DFT results

r²SCAN predicts that the V-Pd-Ni compound VPdNi (space group P6̄m2) has a D(E) averaged from about 0.2 eV below to about 0.2 eV above E_F of 0.720 states/eV per atom and a mean Fermi speed of 4.224 10⁵ m/s.

HSE predicts that the La-Pt-Zn-Ag compound La₂Pt₄ZnAg₃ (space group C222) (-1% biaxial strain in the (100) plane) has a D(E) averaged from about 0.2 eV below to about 0.2 eV above E_F of 0.281 states/eV per atom, an elastic strain energy of 2.258 meV atom⁻¹ and a mean biaxial stress (tension positive) of -1.775 GPa.

WC gives LaMnGa (space group P4/nmm) (remark: not the ground state) a D(E) averaged from about 0.2 eV below to about 0.2 eV above E_F of 0.961 states/eV per atom, a degree of spin polarisation around E_F of -30.87 % and a highest spin magnetic moment among all atomic sites of 2.693 Bohr magnetons.

GGA-PBEsol gives AlInGa₂N₂As₂ (space group Pm) (+4.5% biaxial strain in the (001) plane) a D(E) averaged from about 0.2 eV below to about 0.2 eV above E_F of 0.026 states/eV per atom, an elastic strain energy of 40.26 meV atom⁻¹ and a mean biaxial stress (tension positive) of 7.989 GPa.

GGA-PBEsol gives the La-Pd-Au compound LaPd₄Au (space group Cmmm) (on the lattice of LaPd4Cu) a D(E) averaged from about 0.2 eV below to about 0.2 eV above E_F of 0.584 states/eV per atom, an isotropically averaged Drude plasma energy of 4.377 eV and a mean ρ_0 × λ over crystal directions of 13.05 10⁻¹⁶ Ω m².

MS2 predicts that infinite-layer CaCuO₂ (-0.8% biaxial strain in the (110) plane) has a D(E) averaged from about 0.2 eV below to about 0.2 eV above E_F of 0.172 states/eV per atom, a mean Fermi speed of 6.866 10⁵ m/s, an elastic strain energy of 1.284 meV atom⁻¹ and a mean biaxial stress (tension positive) of -2.381 GPa.

HSE gives TiP-type ZrAs (space group P63/mmc) (at 2.5 GPa) a D(E) averaged from about 0.2 eV below to about 0.2 eV above E_F of 0.237 states/eV per atom.

SOGGA predicts that Zr2AgAuZn2 (space group P-6m2) has a D(E) averaged from about 0.2 eV below to about 0.2 eV above E_F of 0.526 states/eV per atom, a G_H of 57.53 GPa, a Hill-averaged Young's modulus of 150.5 GPa, an elastic stiffness c11 of 257.6 GPa, an elastic stiffness c12 of 94.26 GPa and an elastic stiffness c13 of 77.51 GPa.

r²SCAN+SOC gives Ti4RuAlC2 (space group P-6m2) (on the lattice of Zr4RuAlC2) a D(E) averaged from about 0.2 eV below to about 0.2 eV above E_F of 0.687 states/eV per atom.

LDA predicts that scandium palladium phosphide (ScPd₅P) (space group P4/mmm) has a D(E) averaged from about 0.2 eV below to about 0.2 eV above E_F of 0.258 states/eV per atom.

TM predicts that Y₂NBi (space group P4/nmm) (+2% biaxial strain in the (110) plane) has a D(E) averaged from about 0.2 eV below to about 0.2 eV above E_F of 0.094 states/eV per atom, an elastic strain energy of 9.817 meV atom⁻¹ and a mean biaxial stress (tension positive) of 3.448 GPa.

PBEsol+D3(BJ) gives barium silver gold arsenide (Ba₂AgAuAs₂) (space group P6̄m2) a D(E) averaged from about 0.2 eV below to about 0.2 eV above E_F of 0.049 states/eV per atom.

HSE06+D3(BJ) gives titanium tin selenide (TiSnSe₄) (space group C2/m) a D(E) averaged from about 0.2 eV below to about 0.2 eV above E_F of 0.132 states/eV per atom.

r²SCAN gives the Ta-Nb-Pd compound TaNbPd₂ (space group P4mm) (on the lattice of TaVPd2) a D(E) averaged from about 0.2 eV below to about 0.2 eV above E_F of 0.607 states/eV per atom and a mean Fermi speed of 4.299 10⁵ m/s.

In the lab, unstrained MnNi3 (Pm-3m) shows an ordered moment of 3.2 μB (for Mn, ordered alloy). optB88-vdW gives L12 MnNi₃ (space group Pm3̄m) (+0.8% biaxial strain in the (001) plane) a D(E) averaged from about 0.2 eV below to about 0.2 eV above E_F of 1.085 states/eV per atom, a mean Fermi speed of 2.467 10⁵ m/s, a degree of spin polarisation around E_F of 3.67 %, a highest spin magnetic moment among all atomic sites of 3.184 Bohr magnetons, an elastic strain energy of 0.958 meV atom⁻¹ and a mean biaxial stress (tension positive) of 1.750 GPa.

r²SCAN-L predicts that TiS (space group P-6m2) (+2.25% shear strain between [1-100] and [0001]) has a D(E) averaged from about 0.2 eV below to about 0.2 eV above E_F of 0.181 states/eV per atom, a mean Fermi speed of 2.218 10⁵ m/s, an elastic strain energy of 3.252 meV atom⁻¹ and a shear stress of 3.106 GPa.

AM05+SOC predicts that the Mo-Co compound MoCo₂ (space group Immm) (+3% biaxial strain in the (001) plane) has a D(E) averaged from about 0.2 eV below to about 0.2 eV above E_F of 1.446 states/eV per atom, a highest spin magnetic moment among all atomic sites of 0.820 Bohr magnetons and a largest magnitude of the atomic orbital moment μ_L of 0.065 Bohr magnetons.

r²SCAN gives CaMgYWO₆ (space group Cm) a D(E) averaged from about 0.2 eV below to about 0.2 eV above E_F of 0.433 states/eV per atom.

r²SCAN gives the Ir-Rh-In compound IrRhIn₂ (space group P4/mmm) a D(E) averaged from about 0.2 eV below to about 0.2 eV above E_F of 0.408 states/eV per atom, a mean Fermi speed of 5.096 10⁵ m/s, an isotropically averaged Drude plasma energy of 4.996 eV, a bare in-plane plasma frequency ω_p,ab of 5.122 eV, a bare c-axis plasma frequency ω_p,c of 4.734 eV and a mean ρ_0 × λ over crystal directions of 14.57 10⁻¹⁶ Ω m².

sX-LDA gives Mo3IrAgAl3 (space group P3m1) (remark: doubtful: the average over energy may be far from the value at the Fermi level itself, and can even change the other way) a D(E) averaged from about 0.2 eV below to about 0.2 eV above E_F of 0.385 states/eV per atom.

GGA-PBEsol predicts that zirconium ruthenium sulfide (ZrRuS) (space group F4̄3m) has a D(E) averaged from about 0.2 eV below to about 0.2 eV above E_F of 0.100 states/eV per atom, a G_H of 48.62 GPa, a Hill-averaged Young's modulus of 133.0 GPa, an elastic stiffness c11 of 222.7 GPa, an elastic stiffness c12 of 139.5 GPa and an elastic stiffness c44 of 53.97 GPa.

HSE gives magnesium ruthenium silver silicide (MgRuAgSi) (space group F4̄3m) a D(E) averaged from about 0.2 eV below to about 0.2 eV above E_F of 0.383 states/eV per atom and a mean Fermi speed of 7.567 10⁵ m/s.

vdW-DF-cx predicts that infinite-layer SrCuO2 (space group P4/mmm) (+2.25% shear strain between [110] and [001]) has a D(E) averaged from about 0.2 eV below to about 0.2 eV above E_F of 0.185 states/eV per atom, a mean Fermi speed of 6.585 10⁵ m/s, an elastic strain energy of 1.246 meV atom⁻¹ and a shear stress of 1.345 GPa.

r²SCAN+SOC gives Ta₂Nb₂CN (space group Imm2) (on the lattice of Ta2Mo2CN) a D(E) averaged from about 0.2 eV below to about 0.2 eV above E_F of 0.691 states/eV per atom.